Computed values

* AlCl3(ads) on Al3Ta(110) (Al-term., 8.6 CH3O/nm² preadsorbed), slab cell with a surface area of 1.4 nm²: optB88-vdW//rev-vdW-DF2 (remark: the same calculation in rev-vdW-DF2 missed its lab check on clean surfaces; the surface itself rearranges; the layer rearranges into a lower form than its reference; it may split as it lands) surface binding energy of the adsorbate, Eb (negative if bound) -0.67 eV
* ZrF4 in the amorphous phase, reaction ZrI* + 3 F* → Zr vacancy + ZrF3I(g) at a top Zr atom (originally bonded to 6 F), 1.39 nm² slab cell: rev-vdW-DF2//r²SCAN+rVV10 (remark: not checked against measurements; one site of one small amorphous model) ΔE_des of the etch product 2.35 eV